{"formula": "3C-SiC", "sg": "No. 216", "case": "Fe dopant on a Si site, 3C polytype, charge +2, spin 1, about Td symmetry, nucleus: C with 1 Fe at 1.91 Å and 3 Si at 1.92 Å, 1.91 Å from the atom with the most spin, mean of 4 alike", "xc": "HSE06", "remark": "may be spin-contaminated", "isotropic ¹³C hyperfine coupling constant [MHz]": -12.5, "dipolar part of the ¹³C hyperfine interaction, (A∥ − A_iso)/2 [MHz]": -6.29, "net unpaired spin inside the atomic Voronoi polyhedron [electrons]": -0.153, "local s-channel spin population (PAW-sphere projection) [electrons]": -0.007, "p-orbital spin population in the atom's PAW sphere [electrons]": -0.099}